## indium gallium sulfide (InGaS$_{2}$), 2D form
SevenNet-0 (machine-learned potential) results
mixing energy relative to isostructural GaS and InS sheets: 10.70 meV/atom

## InGa3S4, sheet
DFT (PBE) results
mixing energy relative to isostructural GaS and InS sheets: 15.36 meV/atom